Computed values

According to PBE+D3(BJ), the neutral Se vacancy (site 2 of 2) in Sn2S2TeSe (P3m1, #156) (supercell size: 36 atoms) has an electronic density of states near the Fermi level (within about 0.4 eV) of 0.281 states/eV per atom.
According to DFT (LDA), Hf3TiMo2N6 (P-62m) has an electronic density of states near the Fermi level (within about 0.4 eV) of 0.391 states/eV per atom and a formation energy referenced to the P-6m2 phases of HfTiN2 and HfMoN2 of -54.20 meV per atom.